Simulation summary

Q: What does r2SCAN+rVV10 give for clean GaAs(110) with adsorbed CF₄ (coverage 0.74 × 10¹⁴ cm⁻², molecular state)?
A: The minimum nonbonded F(ads)···Ga(surf) distance is 2.83 Å and the largest-magnitude change in C-F bond length on adsorption (signed) is 0.014 Å.